Computed values

MoF6 adsorbed on a full inhibitor layer of acetylacetone (enol) (bound by Hacac → C5H7O2* + ½ H2; 2.7 per nm²) on pristine W(110) (surface cell area 1.48 nm²) was studied in transition-state theory on optB88-vdW//r2SCAN+rVV10 (remark: not checked against measurements; each molecule is taken to wait as the bound ion; it binds more strongly between the inhibitors; the adsorbed precursor is ionized, so this holds only at about one per cell; with estimated vibrations), where its Arrhenius Ea for molecular desorption at 400 °C equals 1.23 eV, its log10 of the molecular desorption rate constant in s⁻¹ at 250 °C equals 3.5, its log10 of the molecular desorption rate constant in s⁻¹ at 400 °C equals 6.1 and its log10 of the molecular desorption rate constant in s⁻¹ at 550 °C equals 7.8.
Tetrakis(ethylmethylamido)hafnium adsorbed on a full inhibitor layer of (dimethylamino)trimethylsilane (bound by SiMe3(NMe2) → SiC5H14N* + ½ H2; 1.9 per nm²), less one molecule per cell, on pristine Ru(0001) (surface cell area 1.57 nm²) was studied in transition-state theory on optB88-vdW//r2SCAN+rVV10 (remark: not checked against measurements; the inhibitors move aside, over an unknown barrier; with estimated vibrations), where its Arrhenius Ea for molecular desorption at 250 °C equals 2.45 eV, its log10 of the molecular desorption rate constant in s⁻¹ at 150 °C equals -5.4, its log10 of the molecular desorption rate constant in s⁻¹ at 250 °C equals 0.2 and its log10 of the molecular desorption rate constant in s⁻¹ at 350 °C equals 4.0.
Within transition-state theory on r2SCAN+rVV10, tetrakis(dimethylamido)molybdenum adsorbed on native copper oxide modeled as Cu2O(100) with 5.6 bridging OH nm⁻² (surface cell area 1.43 nm²) (remark: not checked against measurements) is found to have an Arrhenius Ea for molecular desorption at 250 °C of 1.04 eV, a log10 of the prefactor of molecular desorption in s⁻¹ at 250 °C of 18.1, a log10 of the molecular desorption rate constant in s⁻¹ at 150 °C of 5.8, a log10 of the molecular desorption rate constant in s⁻¹ at 250 °C of 8.1, a log10 of the molecular desorption rate constant in s⁻¹ at 350 °C of 9.7 and a log10 of the molecular desorption rate constant in s⁻¹ at 450 °C of 10.9.
MoCl5 adsorbed on a full inhibitor layer of butylsilane (bound by SiH3(nBu) + H* → SiC4H11* + H2; 2.7 per nm²), less one molecule per cell, on amorphous Al2O3 surface with an OH density of 7.2 nm⁻² (surface cell area 1.11 nm²) was studied in transition-state theory on r2SCAN+rVV10 (remark: not checked against measurements; one patch of a glass that a learned potential made; the slab has a lower form; with estimated vibrations), where its Arrhenius Ea for molecular desorption at 400 °C equals 1.21 eV, its log10 of the prefactor of molecular desorption in s⁻¹ at 400 °C equals 18.2, its log10 of the molecular desorption rate constant in s⁻¹ at 250 °C equals 6.5, its log10 of the molecular desorption rate constant in s⁻¹ at 400 °C equals 9.1 and its log10 of the molecular desorption rate constant in s⁻¹ at 550 °C equals 10.8.
Bis(cyclopentadienyl)ruthenium adsorbed on a full inhibitor layer of bis(dimethylamino)dimethylsilane (bound by SiMe2(NMe2)2 + H* → SiC4H12N* + C2H7N; 2.1 per nm²) on amorphous SiO2 surface with an OH density of 4.1 nm⁻² (surface cell area 1.45 nm²) was studied in transition-state theory on HSE06-D3(BJ)//r2SCAN+rVV10 (remark: not checked against measurements; one patch of a glass that a learned potential made; the slab has a lower form; with estimated vibrations), where its Arrhenius Ea for molecular desorption at 250 °C equals 0.66 eV, its log10 of the molecular desorption rate constant in s⁻¹ at 150 °C equals 8.4, its log10 of the molecular desorption rate constant in s⁻¹ at 250 °C equals 9.9 and its log10 of the molecular desorption rate constant in s⁻¹ at 350 °C equals 10.9.
Within transition-state theory on r2SCAN+rVV10, MoO2Cl2 adsorbed on a full inhibitor layer of HCOOH (bound by HCOOH → CHO2* + ½ H2; 7.2 per nm²) on pristine Mo(110) (surface cell area 1.54 nm²) (remark: not checked against measurements; the adsorbed precursor is ionized, so this holds only at about one per cell; with estimated vibrations) is found to have an Arrhenius Ea for molecular desorption at 400 °C of 0.61 eV, a log10 of the prefactor of molecular desorption in s⁻¹ at 400 °C of 16.4, a log10 of the molecular desorption rate constant in s⁻¹ at 250 °C of 10.5, a log10 of the molecular desorption rate constant in s⁻¹ at 400 °C of 11.9 and a log10 of the molecular desorption rate constant in s⁻¹ at 550 °C of 12.7.
Within transition-state theory on rev-vdW-DF2//r2SCAN+rVV10, MoO2Cl2 adsorbed on a full inhibitor layer of CF3C2H4SH (bound by CF3C2H4SH + NH2* → C3H4SF3* + NH3; 3.4 per nm²), less one molecule per cell, on a-Si3N4 with 4.3 NH2/nm² and 4.3 NH/nm² (surface cell area 1.16 nm²) (remark: not checked against measurements; one patch of a glass that a learned potential made; the reference layer relaxed to a lower form; the slab has a lower form; with estimated vibrations) is found to have an Arrhenius Ea for molecular desorption at 400 °C of 0.68 eV, a log10 of the molecular desorption rate constant in s⁻¹ at 250 °C of 11.6 and a log10 of the molecular desorption rate constant in s⁻¹ at 400 °C of 13.1.
Within transition-state theory on rev-vdW-DF2//r2SCAN+rVV10, HfCl4 adsorbed on a full inhibitor layer of HCOOH (bound by HCOOH → CHO2* + ½ H2; 6.7 per nm²) on bare Cu(111) (1.48 nm² cell) (remark: not checked against measurements; the inhibitors move aside, over an unknown barrier; with estimated vibrations) is found to have an Arrhenius Ea for molecular desorption at 250 °C of 1.40 eV, a log10 of the molecular desorption rate constant in s⁻¹ at 150 °C of 0.2, a log10 of the molecular desorption rate constant in s⁻¹ at 250 °C of 3.4 and a log10 of the molecular desorption rate constant in s⁻¹ at 350 °C of 5.5.
Within transition-state theory on ωB97M-V//r2SCAN+rVV10, tetrakis(dimethylamido)hafnium adsorbed on a full inhibitor layer of pyrrole (bound by pyrrole + OH* → C4H4N* + H2O; 3.3 per nm²), less one molecule per cell, on amorphous HfO2 surface with an OH density of 6.7 nm⁻² (surface cell area 1.19 nm²) (remark: not checked against measurements; one patch of a glass that a learned potential made; with estimated vibrations) is found to have an Arrhenius Ea for molecular desorption at 250 °C of 1.26 eV, a log10 of the molecular desorption rate constant in s⁻¹ at 150 °C of 4.1, a log10 of the molecular desorption rate constant in s⁻¹ at 250 °C of 7.0 and a log10 of the molecular desorption rate constant in s⁻¹ at 350 °C of 8.9.
Bis(ethylbenzene)molybdenum adsorbed on hydroxylated monoclinic ZrO2(-111), with 4.5 bridging OH per nm² (1.33 nm² cell) was studied in transition-state theory on HSE06-D3(BJ)//r2SCAN+rVV10 (remark: not checked against measurements), where its Arrhenius Ea for molecular desorption at 250 °C equals 1.31 eV, its log10 of the molecular desorption rate constant in s⁻¹ at 150 °C equals 2.9, its log10 of the molecular desorption rate constant in s⁻¹ at 250 °C equals 5.9, its log10 of the molecular desorption rate constant in s⁻¹ at 350 °C equals 7.9 and its log10 of the molecular desorption rate constant in s⁻¹ at 450 °C equals 9.4.
Within transition-state theory on optB88-vdW//r2SCAN+rVV10, acetone adsorbed on clean TiN(100) surface (surface cell area 1.16 nm²) (remark: not checked against measurements) is found to have an Arrhenius Ea for molecular desorption at 250 °C of 1.10 eV, a log10 of the molecular desorption rate constant in s⁻¹ at 150 °C of 5.8, a log10 of the molecular desorption rate constant in s⁻¹ at 250 °C of 8.3, a log10 of the molecular desorption rate constant in s⁻¹ at 350 °C of 10.0 and a log10 of the molecular desorption rate constant in s⁻¹ at 450 °C of 11.2.
Within transition-state theory on HSE06-D3(BJ)//r2SCAN+rVV10, tetrakis(dimethylamido)hafnium adsorbed on amorphous WO3 with 4.1 OH per nm² (a model of tungsten's native oxide) (1.46 nm² cell) (remark: not checked against measurements; one patch of a glass that a learned potential made) is found to have an Arrhenius Ea for molecular desorption at 250 °C of 1.51 eV, a log10 of the molecular desorption rate constant in s⁻¹ at 150 °C of 3.7, a log10 of the molecular desorption rate constant in s⁻¹ at 250 °C of 7.1, a log10 of the molecular desorption rate constant in s⁻¹ at 350 °C of 9.5 and a log10 of the molecular desorption rate constant in s⁻¹ at 450 °C of 11.1.
Within transition-state theory on r2SCAN+rVV10, MoO2Cl2 adsorbed on a full inhibitor layer of 3-hexyne (bound by hexyne → C6H9* + H*; 2.6 per nm²) on clean (001) surface of C54-type TiSi2 (surface cell area 1.57 nm²) (remark: not checked against measurements; the slab has a lower form; with estimated vibrations) is found to have an Arrhenius Ea for molecular desorption at 400 °C of 3.12 eV, a log10 of the prefactor of molecular desorption in s⁻¹ at 400 °C of 19.2, a log10 of the molecular desorption rate constant in s⁻¹ at 250 °C of -10.8, a log10 of the molecular desorption rate constant in s⁻¹ at 400 °C of -4.1 and a log10 of the molecular desorption rate constant in s⁻¹ at 550 °C of 0.1.
TiCl4 adsorbed on a full inhibitor layer of butanethiol (bound by BuSH + OH* → C4H9S* + H2O; 2.7 per nm²) on amorphous TiO2 surface with an OH density of 4.1 nm⁻² (surface cell area 1.46 nm²) was studied in transition-state theory on HSE06-D3(BJ)//r2SCAN+rVV10 (remark: not checked against measurements; one patch of a glass that a learned potential made; with estimated vibrations), where its Arrhenius Ea for molecular desorption at 250 °C equals 1.86 eV, its log10 of the molecular desorption rate constant in s⁻¹ at 150 °C equals -5.0, its log10 of the molecular desorption rate constant in s⁻¹ at 250 °C equals -0.8 and its log10 of the molecular desorption rate constant in s⁻¹ at 350 °C equals 2.1.
Within transition-state theory on optB88-vdW//r2SCAN+rVV10, SiHCl3 adsorbed on bare Ge(100), with buckled dimers (p(2×2)) (1.28 nm² cell) (remark: not checked against measurements) is found to have an Arrhenius Ea for molecular desorption at 250 °C of 0.42 eV, a log10 of the molecular desorption rate constant in s⁻¹ at 150 °C of 11.0, a log10 of the molecular desorption rate constant in s⁻¹ at 250 °C of 12.0, a log10 of the molecular desorption rate constant in s⁻¹ at 350 °C of 12.6 and a log10 of the molecular desorption rate constant in s⁻¹ at 450 °C of 13.0.